Within PBEsol, the band of the antisymmetric C-H stretch of CH3 bonded to O (6 modes per cell) at the reacting site before the step O-H* + O-Hf(OMe)3* → (O)2Hf(OMe)2* + MeOH (earlier: Hf(OMe)4 monomer binds at O-H and loses OMe as MeOH) on amorphous SiO2 with 4.1 OH per nm² (1.5 nm² cell) (remark: such values missed their lab check in r2SCAN+rVV10; one small patch, and a learned potential made the glass) is found to have an ω$_{harm}$ (intensity-weighted mean) of 2981 cm⁻¹.
Within PBEsol, the band of the antisymmetric deformation of SiH3 bonded to Si (4 modes per cell) at the reacting site after the step Si2H6(g) → SiH3* + SiH3* (at two neighbouring top atoms (bare Si and bare Si)) on otherwise H-saturated Si(111) surface (1.2 nm² cell) (remark: the product may have lower forms) is found to have an ω$_{harm}$ (intensity-weighted mean) of 880 cm⁻¹.
Within rev-vdW-DF2, the band of the antisymmetric N-H stretch of hydrogen-bonded NH2 bonded to Hf and Si (one mode per cell) at the reacting site after the step N-HfCl3* + N2H4 → N-HfCl2(NHNH2)* + HCl (earlier: HfCl4 binds at N-H and loses Cl as HCl) on (0001)-oriented β-Si$_{3}$N$_{4}$ with 6.0 NH$_{2}$ and 6.0 NH surface species per nm² (1.5 nm² cell) (remark: such values missed their lab check in r2SCAN+rVV10; the product may have lower forms) is found to have a harmonic normal-mode frequency of 3379 cm⁻¹.
Within r2SCAN+rVV10, the band of the wag of SH2 bonded to Zn (the lower in wavenumber of 2 such; one mode per cell) at the reacting site before the step S-H* + MoO2Cl2 → S-MoO2Cl* + HCl on ZnS(110) (B3 structure) with a partially dissociated H$_{2}$S layer (1:1 with surface Zn, one-third present as SH + H) (1.2 nm² cell) is found to have a harmonic normal-mode frequency of 523 cm⁻¹ and a ν̃_harm with H replaced by ²H of 380 cm⁻¹.